formula	case	functional	remark	²H quadrupole coupling constant C_Q [MHz]	asymmetry parameter η of the electric field gradient tensor
amorphous In-Zn-O with In:Zn = 1:5	H atom (neighbours Zn at 1.71 Å (which has 4 O), In at 1.90 Å (4 O); nearest O at 2.39 and 2.54 Å) at interstitial H (charge -1; as H on metal; nearest metals Zn at 1.7 Å, In at 1.9 Å, In at 2.8 Å, Zn at 2.8 Å and Zn at 2.9 Å)	LAK on r²SCAN geometries	such values missed their lab check, which had only other elements; a learned potential made the glass; usually not the lowest form at this charge	0.058	0.23
amorphous In-Zn-O with In:Zn = 5:1	H atom (neighbours In at 1.75 Å (which has 4 O), In at 2.37 Å (4 O); nearest O at 2.58 and 2.71 Å) at an O vacancy with one H 2.1 Å away (charge -1; as H on metal; the missing O was bonded to 3 In; the metals nearest to the vacant site are In at 1.7 Å, In at 1.8 Å, In at 2.2 Å, In at 3.6 Å and In at 3.9 Å)	DFT-r2SCAN	such values missed their lab check, which had only other elements; a learned potential made the glass; the structure isn't a minimum in HSE06; metals trap two of the electrons, and in HSE06 such forms are almost never as stable as charge +1	0.049	0.29
amorphous InGaZnO4	H atom (of a hydroxyl; nearest O at 0.965 and 2.56 Å; its O has In at 2.21 Å (which has 6 O), In at 2.22 Å (6 O), Ga at 2.23 Å (5 O)) at interstitial H (charge +1; as a hydroxyl; nearest metals Ga at 2.6 Å, In at 2.7 Å, In at 2.7 Å, Ga at 3.0 Å and Zn at 3.4 Å)	LAK on r²SCAN geometries	such values missed their lab check, which had only other elements; a learned potential made the glass; includes a lasting rearrangement of the glass	0.307	0.03
amorphous Ga-Zn-O with Ga:Zn = 1:1	H atom (neighbours Zn at 1.65 Å (which has 4 O), Zn at 1.82 Å (4 O); nearest O at 2.68 and 2.72 Å) at interstitial H (charge -1; as H on metal; nearest metals Zn at 1.7 Å, Zn at 1.8 Å, Ga at 3.0 Å, Ga at 3.1 Å and Ga at 3.1 Å)	HSE06 on r²SCAN geometries	such values missed their lab check, which had only other elements; a learned potential made the glass; usually not the lowest form at this charge	0.069	0.11
amorphous In-Zn-O with In:Zn = 2:1	H atom (of a hydroxyl; nearest O at 0.983 and 1.97 Å; its O has In at 2.25 Å (which has 6 O), In at 2.29 Å (6 O), In at 2.30 Å (6 O)) at interstitial H (charge +1; as a hydroxyl; nearest metals Zn at 2.4 Å, In at 2.5 Å, In at 2.6 Å, In at 2.7 Å and Zn at 2.8 Å)	HSE06 on r²SCAN geometries	such values missed their lab check, which had only other elements; a learned potential made the glass	0.244	0.08
amorphous In-Ga oxide (In:Ga = 2:1)	H atom (neighbours Ga at 1.75 Å (which has 4 O), In at 2.02 Å (5 O), In at 2.17 Å (5 O); nearest O at 2.45 and 2.57 Å) at an O vacancy holding one H (charge +1; as H on metal; the missing O was bonded to 2 In and 2 Ga; nearest metals Ga at 2.0 Å, In at 2.0 Å, In at 2.2 Å, Ga at 2.5 Å and Ga at 3.7 Å)	LAK on r²SCAN geometries	such values missed their lab check, which had only other elements; a learned potential made the glass	-0.042	0.21
amorphous In-Ga-Zn oxide (In:Ga:Zn = 3:2:1)	H atom (neighbours Ga at 1.52 Å (which has 3 O); nearest O at 2.60 and 2.65 Å) at an O vacancy holding one H (charge -1; as H on metal; the missing O was bonded to 1 In, 1 Ga and 1 Zn; nearest metals In at 1.7 Å, Ga at 1.8 Å, Ga at 2.7 Å, Ga at 3.1 Å and In at 3.7 Å)	LAK on r²SCAN geometries	such values missed their lab check, which had only other elements; a learned potential made the glass; metals trap two of the electrons, and in HSE06 such forms are almost never as stable as charge +1; includes a lasting rearrangement of the glass	0.089	0.02
amorphous mixed oxide of indium, gallium and zinc in the atomic proportions 5:1:3	H atom (neighbours In at 1.95 Å (which has 5 O), In at 2.05 Å (5 O), In at 2.19 Å (5 O); nearest O at 2.69 and 2.87 Å) at an O vacancy holding one H (charge +1; as H on metal; the missing O was bonded to 4 In; nearest metals In at 2.0 Å, In at 2.0 Å, In at 2.3 Å, In at 3.6 Å and In at 3.6 Å)	HSE06 on r²SCAN geometries	such values missed their lab check, which had only other elements; a learned potential made the glass; the sign means little, as η is near 1	-0.034	0.96